We ran CHGNet 0.3.0 (machine-learned potential) on Pb2Sb2O4BrCl (Amm2) (uniaxial [001] strain of +0.8%) (remark: doubtful: it relaxed to a cell whose proportions differ from the given one's by over 8%) and found that its strain energy per atom is 0.084 meV atom⁻¹ and its longitudinal stress in uniaxial tension (+) or compression (−) is 0.168 GPa.
When Sc4Au3In intermetallic (R-3m) (+1% (10-10) biaxial strain) is calculated with PET-OMat-S (machine-learned potential), the strain energy per atom is 1.698 meV atom⁻¹ and the average in-plane stress (σxx + σyy)/2 (tensile > 0) is 1.314 GPa.
When Pb5CdS5Se (P3m1) (uniaxial [0001] strain of +1%) is calculated with LDA, the strain energy per atom is 0.450 meV atom⁻¹ and the longitudinal stress in uniaxial tension (+) or compression (−) is 0.605 GPa.
When Pb3SnSe3Te (R3m) (-3% biaxial strain in the (0001) plane, other dimensions held) is calculated with PET-OMat-S (machine-learned potential), the strain energy per atom is 17.10 meV atom⁻¹ and the average in-plane stress (σxx + σyy)/2 (tensile > 0) is -3.178 GPa.